When interstitial H near the HfO$_{2}$–InP(001) interface (In-terminated InP) (4.5 Å into the InP from interface 2, the lower cation-terminated (001) face of InP against HfO2, bonded to 1 H at charge +1, bonded to 1 In at charge -1) is calculated with DFT-HSE06 (remark: one site in one model; a metastable level; its depth differs with its charge; this method missed its lab check), the transition level above valence band of InP (0/-1) is 1.03 eV, the transition level below conduction band of InP (0/-1) is 0.30 eV, the transition level above valence band of amorphous HfO2 (0/-1) is 2.55 eV and the transition level below conduction band of amorphous HfO2 (0/-1) is 3.00 eV.

We ran DFT-r2SCAN on a P vacancy near the interface between Al$_{2}$O$_{3}$ and In-terminated InP(001) (1.9 Å into the InP from interface 2, the lower cation-terminated (001) face of InP against Al2O3, at a site bonded to 4 In) (remark: one site in one model; the defect moves or rebonds away from this site; includes a wider rearrangement of the stack; the same calculation in HSE06 missed its lab check) and found that its transition level above valence band of InP (+3/+1) is 0.72 eV.